Computed values

Within r2SCAN+rVV10//rev-vdW-DF2, the dissociation of adsorbed H2 into 2 H adatoms on Ru(0001) at an acetylacetonate coverage of 1.9 nm⁻² (1.59 nm² cell, acac: acetylacetonate) (remark: the same calculation in rev-vdW-DF2 missed its lab check on clean surfaces' barriers; the clean surface's cell may differ in width) is found to have a coverage-induced shift of the transition-state energy from its clean-surface value, both relative to the gas phase of 0.30 eV.